Computed values

1. H-covered Si(110), loss peak (mostly the Ge-H stretch of GeH bonded to Ge and two Si) in the infrared difference spectrum (after less before, reacting groups only, field normal to the surface, 20 cm-1 line width) of the step H* + H* → H2(g) (at two bonded surface atoms (Ge-H and Ge-H)), 1.3 nm² cell: r2SCAN+rVV10 (remark: not checked against measurements; this method's intensities are noisy on Si and Ge, and weak ones by twofold or more; the product may have lower forms) IIR lost per cell (one line of equal height) 31 km/mol